Be migration by the vacancy mechanism in Ti3SiC2 (P63/mmc) (on Si's site, paired with a vacancy of Si) was studied in r²SCAN, where its Bader charge of Be in the lowest-energy configuration equals -0.29 e, its magnetic moment of the beryllium atom in the minimum-energy configuration equals 0 μ_B, its relaxation volume Ω_rel of the lowest-energy state equals -0.2 Å3, its nearest beryllium-titanium separation in the lowest-energy state equals 2.68 Å and its nearest beryllium-silicon separation in the lowest-energy state equals 2.79 Å.
A vacancy on the nitrogen sublattice neighboring beryllium on the boron site in h-BN (P6₃/mmc) (at the measured lattice, charge 0, atom: Be with 2 N at 1.56 Å, part of the defect) was studied in r²SCAN (remark: the vacancy's electrons may be shared out unevenly), where its QTAIM atomic charge of Be in the ground state equals 1.64 e.
Beryllium on the zirconium site in ZrN (Fm3̄m) was studied in r²SCAN, where its q_Bader(Be) equals 1.72 e, its atomic magnetic moment of beryllium equals 0 μ_B, its trace of the relaxation volume tensor equals -3.9 Å3 and its minimum Be-N distance equals 1.77 Å.
Within r²SCAN, vacancy-mediated migration of beryllium in TiC (Fm3̄m) (occupying the Ti lattice site, associated with a missing Ti atom) is found to have a Bader atomic charge of beryllium in the transition-state configuration of 1.68 e, a magnetic moment of Be at the transition state of 0 μ_B, a relaxation volume ΔV_rel at the transition state of 3.2 Å3 and a nearest beryllium-carbon distance at the transition state of 1.89 Å.
Within r²SCAN, migration of the beryllium interstitial in NbN (P6̄m2) is found to have a Bader atomic charge of beryllium in the transition-state configuration of 1.28 e, a magnetic moment of Be at the transition state of 0 μ_B, a relaxation volume ΔV_rel at the transition state of 12.2 Å3 and a nearest beryllium-nitrogen distance at the transition state of 1.40 Å.